Q: What does r²SCAN give for vanadium incorporated on the Ga sublattice in monoclinic gallia (at the 4i position with 6 O nearest neighbours at 2.00 Å on average)?
A: The nearest-neighbour V–O distance, charge state +2 is 1.77 Å, the vanadium displacement from the lattice site in the +2 charge state is 0.11 Å, the nearest-neighbour V–O distance, charge state +1 is 1.87 Å, the vanadium displacement from the lattice site in the +1 charge state is 0.04 Å, the nearest-neighbour V–O distance, charge state 0 is 1.95 Å and the vanadium displacement from the lattice site in the 0 charge state is 0.02 Å.

Q: What does DD-RSH-CAM give for vanadium incorporated on the Be sublattice in wurtzite beryllia?
A: The nearest-neighbour V–O distance, charge state +3 is 1.68 Å, the vanadium displacement from the lattice site in the +3 charge state is 0.07 Å, the nearest-neighbour V–O distance, charge state +2 is 1.73 Å, the vanadium displacement from the lattice site in the +2 charge state is 0.21 Å, the nearest-neighbour V–O distance, charge state +1 is 1.84 Å and the vanadium displacement from the lattice site in the +1 charge state is 0.16 Å.

Q: What does DD-RSH-CAM give for vanadium incorporated on the Zr sublattice in tetragonal zirconium oxide?
A: The nearest-neighbour V–O distance, charge state +1 is 1.72 Å, the vanadium displacement from the lattice site in the +1 charge state is 0.00 Å, the nearest-neighbour V–O distance, charge state 0 is 1.81 Å, the vanadium displacement from the lattice site in the 0 charge state is 0.03 Å, the nearest-neighbour V–O distance, charge state -1 is 1.98 Å and the vanadium displacement from the lattice site in the -1 charge state is 0.02 Å.

Q: What does r²SCAN give for vanadium incorporated on the In sublattice in c-indium sesquioxide (at the 24d position, 6 × O at ⟨d⟩ = 2.19 Å)?
A: The nearest-neighbour V–O distance, charge state +2 is 1.82 Å, the vanadium displacement from the lattice site in the +2 charge state is 0.09 Å, the nearest-neighbour V–O distance, charge state +1 is 1.88 Å and the vanadium displacement from the lattice site in the +1 charge state is 0.05 Å.

Task: estimate the r²SCAN+rVV10 result for vanadium (V, which isn't a vacancy) on Sn's site in α-SnO (space group P4/nmm).
Answer: nearest-neighbour V–O distance, charge state +1 1.95 Å, vanadium displacement from the lattice site in the +1 charge state 0.43 Å, nearest-neighbour V–O distance, charge state 0 1.97 Å and vanadium displacement from the lattice site in the 0 charge state 0.45 Å

Task: estimate the DD-RSH-CAM result for vanadium (V, which isn't a vacancy) on Ti's site in rutile TiO2 (space group P42/mnm).
Answer: nearest-neighbour V–O distance, charge state -3 2.00 Å and vanadium displacement from the lattice site in the -3 charge state 0.00 Å

Q: What does DD-RSH-CAM give for vanadium incorporated on the Al sublattice in corundum (aluminium oxide)?
A: The nearest-neighbour V–O distance, charge state -1 is 2.02 Å and the vanadium displacement from the lattice site in the -1 charge state is 0.01 Å.

Task: estimate the DD-RSH-CAM result for vanadium incorporated on the La sublattice in A-type lanthanum(III) oxide.
Answer: nearest-neighbour V–O distance, charge state -1 2.06 Å, vanadium displacement from the lattice site in the -1 charge state 0.08 Å, nearest-neighbour V–O distance, charge state -2 2.08 Å, vanadium displacement from the lattice site in the -2 charge state 1.04 Å, nearest-neighbour V–O distance, charge state -3 2.08 Å and vanadium displacement from the lattice site in the -3 charge state 1.04 Å

Task: estimate the r²SCAN result for vanadium incorporated on the Mg sublattice in magnesia.
Answer: nearest-neighbour V–O distance, charge state +1 2.03 Å, vanadium displacement from the lattice site in the +1 charge state 0.00 Å, nearest-neighbour V–O distance, charge state 0 2.15 Å and vanadium displacement from the lattice site in the 0 charge state 0.00 Å